{"compound": "YHf₂N₃", "space_group": "P3̄m1", "method": "r²SCAN-L", "calculated band gap [eV]": 0.00}
{"compound": "ZrTiMo₂Mg₂C₂", "space_group": "P3m1", "system": "1 + 1 superlattice", "method": "DFT (r2SCAN)", "density [g/cm³]": 5.356, "mean distance to the nearest neighbour [Å]": 2.354, "lattice constant a [Å]": 3.113, "lattice constant c [Å]": 14.91, "mean distance from Ti to its 3 nearest neighbours [Å]": 2.104, "mean distance from Zr to its 3 nearest neighbours [Å]": 2.250}
{"compound": "LaPd₂SbAs", "space_group": "P4/nmm", "method": "PET-OMat-S (machine-learned potential)", "volume [Å³/atom]": 21.6}
{"compound": "Ti2PSe2", "system": "sheet", "method": "rVV10", "formation energy [eV/atom]": -1.03}
{"compound": "Zr₄CuP", "space_group": "P4/mcc", "method": "DFT (r2SCAN)", "volume [Å³/atom]": 18.9}
{"compound": "Pd₆SnPb", "space_group": "Fm3̄m", "system": "1 + 1 superlattice", "method": "DFT-PBEsol", "volume [Å³/atom]": 16.1}
{"compound": "CdHgSe₂", "space_group": "P4/nmm", "system": "4 + 4 superlattice", "method": "DFT-PBEsol", "density of states within about 0.4 eV of the Fermi level [states/eV per atom]": 0.383}
{"compound": "Al2Si2SbP", "space_group": "Pm", "system": "1 + 1 superlattice", "method": "PET-MAD-S 1.6 (machine-learned potential)", "volume [Å³/atom]": 23.2}
{"compound": "HfNbSi₂C₄", "space_group": "Pm", "system": "1 + 1 superlattice", "method": "PET-MAD-S 1.6 (machine-learned potential)", "volume [Å³/atom]": 12.3}
{"compound": "CoGaGe", "space_group": "Pnma", "method": "DFT-PBEsol", "calculated band gap [eV]": 0.00}
{"compound": "La₂Lu₂Si₂O", "space_group": "I4/mmm", "method": "optPBE-vdW", "calculated band gap [eV]": 0.00}
{"compound": "AgAuAl₂S₄", "space_group": "P3m1", "system": "2 + 2 superlattice", "method": "DFT (r2SCAN)", "remark": "doubtful", "hole mass (harmonic mean over directions) [m_e]": 1.209}